First-principles data

Compound & Functional & Remark & ΔE‡ for passage through the sheet, relative to the landing site [eV] \\
\hline
one Zr atom on free-standing graphene with a six-atom hole (one ring) whose 6 rim atoms are replaced by N & r2SCAN+rVV10 & not checked against measurements; the atom falls into the opening, which then holds it; leaving the opening costs more & 0.00 \\